First-principles data

According to r²SCAN on r²SCAN+rVV10 geometries, a C atom (in CH3AlCl; bonded to 3 H and Al) of reacted AlMe2Cl (split into CH3AlCl2 (with Cl from the slab, with no bond to the surface) and CH3 (on Si)) on dimerized Si(100) (2×1) with a monolayer of Cl, one on each dimer atom (adsorbed at a surface density of 0.85 × 10¹⁴ per cm²) (remark: other products may be lower) has an atoms-in-molecules (AIM) charge on C in the ground state of -0.74 e, a Q_Bader of C (final state, incl. core-hole charge) of -1.40 e and a ΔN_Bader of the adsorbate (core-hole state minus ground state, overestimates charge transfer) of 0.15. At the r²SCAN on r²SCAN+rVV10 geometries level, a C atom (in C6H15HfN2; bonded to 2 H, N and C) of the adsorbed product of the step O-Hf(NEtMe)3* → O-Hf(NEtMe)(NMeCHMe)* + HNEtMe (earlier: Hf(NEtMe)4 binds at O-H and loses NEtMe as HNEtMe) on hydroxylated monoclinic HfO2(-111), with 2.3 terminal OH and 2.3 bridging OH per nm² (coverage 0.76 per nm²) (remark: the product may have lower forms) shows an atoms-in-molecules (AIM) charge on C in the ground state of 0.34 e, a Q_Bader of C (final state, incl. core-hole charge) of -0.76 e and a ΔN_Bader of the adsorbate (core-hole state minus ground state, overestimates charge transfer) of 0.15.